tetragonal V<sub>8</sub>Au (I4/mmm), ε<sub>biax</sub> = +2% in the (001) plane, all other strains zero by r2SCAN -> average nearest-neighbor distance ⟨d<sub>NN</sub>⟩ 2.562 angstrom, minimum first-shell coordination distance d<sub>min</sub> of V 2.470 angstrom, d<sub>max</sub> from V to its first coordination shell 3.187 angstrom
tetragonal PtAl<sub>4</sub>Ge (P4/mmm) by PBEsol -> incompressibility 104 GPa
monoclinic KCdClBr<sub>2</sub> (P2<sub>1</sub>/m) by r2SCAN+D3(BJ)-ATM -> calculated band gap 3.63 eV
rhombohedral KYSSe (R3m) by PBEsol -> harmonic mean of the directional hole effective masses 0.482 mₑ, polycrystalline shear modulus in the Voigt-Reuss-Hill approximation 27.45 GPa, modulus of elasticity (Hill average) 67.94 GPa, elastic constant C<sub>11</sub> 87.83 GPa, elastic constant C<sub>12</sub> 23.69 GPa
monoclinic CdGe<sub>2</sub>Br<sub>6</sub> (C2/m) by r2SCAN+rVV10 -> average volume per atom 29.1 Å³/atom
triclinic YSc<sub>5</sub>WO<sub>12</sub> (P1), under biaxial strain of +2% in the (001) plane by r2SCAN -> average volume per atom 12.0 Å³/atom
orthorhombic ordered Mg<sub>0.5</sub>Hg<sub>0.25</sub>Zn<sub>0.25</sub>Te (Pmm2), at the lattice parameters of Cd<sub>2</sub>HgZnTe<sub>4</sub> by HSE06 -> calculated direct band gap 1.720 eV
rhombohedral BaPbF<sub>6</sub> (R-3m) by TASK -> calculated direct band gap 4.634 eV
cubic Li<sub>2</sub>ZnSi (F-43m) by SCAN -> harmonic mean of the directional hole effective masses 0.113 mₑ
tetragonal La<sub>4</sub>Pd<sub>2</sub>Zn<sub>2</sub>BC (I4/mmm), +2.4% uniaxial deformation along [100], cell otherwise fixed by optB88-vdW -> calculated band gap 0.00 eV
Nb2Ni3Co (R-3m) by HSE06 -> average volume per atom 12.5 Å³/atom
orthorhombic NH<sub>4</sub>At (Imm2), under biaxial strain of +2% in the (001) plane by r2SCAN+D3(BJ) -> lowest zone-center optical phonon frequency (negative if imaginary) -105.7 cm⁻¹, mean clamped-ion dielectric constant 3.119, direction-averaged n(0) 1.766
In7Pb2 (P-31m) by OFR2 -> calculated band gap 0.00 eV
BaLaCuO4 (I4mm) by HSE06 (remark: doubtful: it relaxed to a cell whose proportions differ from the given one's by over 8%; without LO-TO splitting) -> maximum zone-center phonon frequency (no LO-TO splitting) 591 cm⁻¹
monoclinic InGa<sub>4</sub>AlNAs<sub>5</sub> (Cm) by LDA -> average volume per atom 20.8 Å³/atom
cubic TiRu<sub>6</sub>Rh (Fm-3m) by r2SCAN -> calculated band gap 0.00 eV